RPBE//rev-vdW-DF2 predicts that the reaction Mo((CH3)3CN)2Cl2* → Mo((CH3)3CN)Cl2* + (CH3)3CN* on Mo(110) precovered with 9.1 CO per nm² (in-plane cell area 1.75 nm²) (remark: the barrier may be far too high, as the path may not begin at the reactant's lowest pose; the surface itself rearranges; the layer rearranges into a higher form than its reference, and a lower one may exist; any barrier to entering the layer is left out; only an estimate, as no saddle converged) has an energy of the transition state relative to the gas-phase reactant of 3.21 eV.
r2SCAN+rVV10//rev-vdW-DF2 predicts that the reaction Ru(hfac)2(CO)2* → Ru(CF3C(O)CC(CF3)O)(hfac)(CO)2* + H* on Ru(0001) precovered with 12.6 Si per nm² (1.59 nm² cell, hfac: hexafluoroacetylacetonate) (remark: the same calculation in rev-vdW-DF2 missed its lab check on clean surfaces' barriers; the layer has a lower arrangement that the search missed; the layer rearranges into a lower form than its reference; the search may have missed a lower arrangement of the layer) has an energy of the transition state relative to the gas-phase reactant of -1.25 eV.
optB88-vdW//rev-vdW-DF2 gives the (CH3)2NNH2* → N(CH3)2* + NH2* step on acac-precovered Rh(111) (1.9 acac nm⁻²) (1.57 nm² cell, acac: acetylacetonate) (remark: the same calculation in rev-vdW-DF2 missed its lab check on clean surfaces' barriers; any barrier to entering the layer is left out) an energy of the transition state relative to the gas-phase reactant of -1.31 eV.
r2SCAN+rVV10//rev-vdW-DF2 predicts that the reaction Co(CH2CHCH2)(CO)3* → Co(CO)3* + CH2CHCH2* on Co/Si-terminated CoSi(100) precovered with 14.1 Si per nm² (1.56 nm² cell) (remark: the same calculation in rev-vdW-DF2 missed its lab check on clean surfaces' barriers; the barrier may be far too high, as the path may not begin at the reactant's lowest pose; the surface itself rearranges; the energy of spin polarization is rev-vdW-DF2's; DFT didn't follow the whole path; the slab's lower magnetic state isn't used) has an energy of the transition state relative to the gas-phase reactant of 0.28 eV.
optB88-vdW//rev-vdW-DF2 gives Si2Cl6* dissociation to 2 SiCl3* on the Si-terminated (112) surface of tetragonal MoSi2 with 19.4 Mo adatoms per nm² (in-plane cell area 1.24 nm²) (remark: the same calculation in rev-vdW-DF2 missed its lab check on clean surfaces' barriers; only an estimate, as no saddle converged; a reactant or product has no intact minimum) an energy of the transition state relative to the gas-phase reactant of -1.40 eV.
RPBE//rev-vdW-DF2 gives the surface reaction Si3H8* → SiH3SiHSiH3* + H* on silicon-terminated NiSi2(111) precovered with 7.8 CO/nm² (in-plane cell area 1.15 nm²) (remark: the layer has a lower arrangement that the search missed; counts from the reactant's rearranged layer; the top may be too high, as its layer is in a higher form than the reactant's; the layer is metastable) an energy of the transition state relative to the gas-phase reactant of 1.68 eV and an energy of the transition state less that on the clean surface, both relative to the gas of 0.78 eV.
optB88-vdW//rev-vdW-DF2 predicts that the reaction Al(C2H5)3* → Al(C2H5)2* + C2H5* on Al-terminated θ-CuAl2(001) precovered with 2.2 Me-amd per nm² (1.83 nm² cell, Me-amd: N,N'-dimethylacetamidinate) (remark: the same calculation in rev-vdW-DF2 missed its lab check on clean surfaces' barriers; the layer has a lower arrangement that the search missed; the barrier may be too high, as the path starts above the reactants' lowest state; the saddle has no imaginary mode on a rigid slab; the layer rearranges into a higher form than its reference, and a lower one may exist) has an energy of the transition state relative to the gas-phase reactant of -0.82 eV.
rev-vdW-DF2 gives H2O(ads) → OH(ads) + H(ads) on Ir(211) at a CH2CHCH2 precoverage of 1.8 nm⁻² (in-plane cell area 1.09 nm²) (remark: this method missed its lab check on clean surfaces' barriers; any barrier to entering the layer is left out) an energy of the transition state relative to the gas-phase reactant of -0.10 eV.
r2SCAN+rVV10//rev-vdW-DF2 predicts that I transfer to the surface (SiH2I2* → SiH2I* + I*) on the Si-terminated (112) slab of tetragonal WSi2 with a preadsorbed Br layer of 6.4 atoms nm⁻² (in-plane cell area 1.24 nm²) (remark: the same calculation in rev-vdW-DF2 missed its lab check on clean surfaces' barriers; the layer has a lower arrangement that the search missed; the surface itself rearranges; the layer rearranges into a higher form than its reference, and a lower one may exist) has an energy of the transition state relative to the gas-phase reactant of 1.53 eV.
RPBE//rev-vdW-DF2 predicts that SiCl2F2(ads) → SiCl2F(ads) + F(ads) on NiSi(010) (Ni/Si termination, b < a < c) (remark: the path may rise further; only an estimate, as no saddle converged) has an energy of the transition state relative to the gas-phase reactant of 1.28 eV.
r2SCAN+rVV10//rev-vdW-DF2 gives the reaction AlH3(N(CH3)3)* → AlH3* + N(CH3)3* on Al/Ir-terminated IrAl(110) precovered with 2.9 PF3 per nm² (in-plane cell area 1.02 nm²) (remark: the same calculation in rev-vdW-DF2 missed its lab check on clean surfaces' barriers; only an estimate, as no saddle converged) an energy of the transition state relative to the gas-phase reactant of -2.92 eV and an energy of the transition state less that on the clean surface, both relative to the gas of 0.31 eV.
RPBE//rev-vdW-DF2 gives the reaction H2* → 2 H* on Si-terminated C54-TiSi2(111) precovered with 10.3 Cl per nm² (in-plane cell area 1.36 nm²) (remark: the layer has a lower arrangement that the search missed; the barrier may be far too high, as the path may not begin at the reactant's lowest pose; the surface itself rearranges; counts from the reactant's rearranged layer; the top may be too high, as its layer is in a higher form than the reactant's; may include a further rebuilding of the surface) an energy of the transition state relative to the gas-phase reactant of 0.67 eV and an energy of the transition state less that on the clean surface, both relative to the gas of 0.27 eV.
RPBE//rev-vdW-DF2 predicts that the reaction AlCpI2* → AlI2* + (Cp)* on Al/Rh-terminated RhAl(110) (remark: the barrier may be far too high, as the path may not begin at the reactant's lowest pose; only an estimate, as no saddle converged) has an energy of the transition state relative to the gas-phase reactant of -0.70 eV.
rev-vdW-DF2 predicts that SiH3CH3(a) → SiH2CH3(a) + H(a) on Si-terminated TaSi2(10-12) predosed to a coverage of 7.9 Br atoms/nm² (in-plane cell area 1.53 nm²) (remark: this method missed its lab check on clean surfaces' barriers; the layer has a lower arrangement that the search missed; the surface itself rearranges; the layer rearranges into a higher form than its reference, and a lower one may exist; may include a further rebuilding of the surface; only an estimate, as no saddle converged) has an energy of the transition state relative to the gas-phase reactant of 0.99 eV and an energy of the transition state less that on the clean surface, both relative to the gas of 1.76 eV.
RPBE//rev-vdW-DF2 gives Al(N(CH3)2)3* → Al(N(CH3)2)2* + N(CH3)2* over NiAl(110), Al/Ni-terminated, at 3.7 preadsorbed PF3 per nm² (in-plane cell area 1.64 nm²) an energy of the transition state relative to the gas-phase reactant of 2.96 eV and an energy of the transition state less that on the clean surface, both relative to the gas of 3.07 eV.
r2SCAN+rVV10//rev-vdW-DF2 gives the elementary step Al(CH3)3* ⟶ Al(CH3)2* + CH3* on RuAl(100) (Al termination) precovered with 11.2 CO/nm² (in-plane cell area 1.07 nm²) (remark: the same calculation in rev-vdW-DF2 missed its lab check on clean surfaces' barriers; the surface itself rearranges; the layer rearranges into a higher form than its reference, and a lower one may exist; the path may rise further; only an estimate, as no saddle converged) an energy of the transition state relative to the gas-phase reactant of 3.47 eV.
RPBE//rev-vdW-DF2 gives the reaction Al(CH3)3* → Al(CH3)2* + CH3* on Al-terminated γ-TiAl(110) precovered with 17.5 F per nm² (in-plane cell area 1.37 nm²) (remark: the layer has a lower arrangement that the search missed; the barrier may be too high, as the path starts above the reactants' lowest state; the surface itself rearranges; the search may have missed a lower arrangement of the layer; may include a further rebuilding of the surface; any barrier to entering the layer is left out) an energy of the transition state relative to the gas-phase reactant of 0.66 eV.
r2SCAN+rVV10//rev-vdW-DF2 gives Al(N(CH3)2)2(EtCp)* → Al(N(CH3)2)2* + EtCp* on the Al-terminated (10-11) surface of Ni2Al3 (remark: the same calculation in rev-vdW-DF2 missed its lab check) an energy of the transition state relative to the gas-phase reactant of -3.13 eV.
RPBE//rev-vdW-DF2 gives the reaction AlH3(N(CH3)3)* → AlH2(N(CH3)3)* + H* on Al/Sc-terminated Al3Sc(111) precovered with 2.5 (MeCp) per nm² (2.03 nm² cell) (remark: the surface itself rearranges; may include a further rebuilding of the surface) an energy of the transition state relative to the gas-phase reactant of 0.98 eV.
RPBE//rev-vdW-DF2 gives SiH4(a) → SiH3(a) + H(a) on Si-terminated NbSi2(10-12) predosed to a coverage of 16.9 Nb atoms/nm² (in-plane cell area 1.53 nm²) (remark: the surface itself rearranges; counts from the reactant's rearranged layer; the layer is metastable) an energy of the transition state relative to the gas-phase reactant of -1.81 eV.
rev-vdW-DF2 predicts that SiH3N(CH3)2* → SiH2N(CH3)2* + H* over RuSi(110) in the CsCl structure type, Ru/Si-terminated, carrying 2.1 TMM/nm² (0.97 nm² cell, tmm: trimethylenemethane) (remark: this method missed its lab check on clean surfaces' barriers) has an energy of the transition state relative to the gas-phase reactant of -1.51 eV and an energy of the transition state less that on the clean surface, both relative to the gas of 0.47 eV.
rev-vdW-DF2 gives H2O* → OH* + H* on Si-terminated PtSi(011) (b < a < c) with 7.6 O nm⁻² preadsorbed (in-plane cell area 1.58 nm²) (remark: this method missed its lab check on clean surfaces' barriers; the layer has a lower arrangement that the search missed; the surface itself rearranges; counts from the reactant's rearranged layer; may include a further rebuilding of the surface; any barrier to entering the layer is left out) an energy of the transition state relative to the gas-phase reactant of -0.33 eV.
rev-vdW-DF2 gives the step AlI* → Al* + I* on the Al/Co-terminated CoAl(110) surface with an O precoverage of 6.6 nm⁻² (in-plane cell area 0.91 nm²) (remark: this method missed its lab check on clean surfaces' barriers; any barrier to entering the layer is left out) an energy of the transition state relative to the gas-phase reactant of -2.98 eV.